Calculations on In5GaSe3S3 (space group P3m1, trigonal) with r²SCAN+rVV10 yield an electron band mass of 0.15 m_0. Calculations on LaBiSc2O6 (space group R3, rhombohedral) (on the lattice of LaBiAl2O6) with HSE06 (remark: without LO-TO splitting) yield a top zone-centre optical mode of 909 1/cm.